When Ca$_{2}$S$_{3}$O$_{3}$ (space group C2) is calculated with LDA, the effective mass of electrons is 0.61 m0. When CdMnFr$_{2}$BrCl$_{5}$ (space group Cm) is calculated with LDA+U, the effective mass of electrons is 0.38 m0.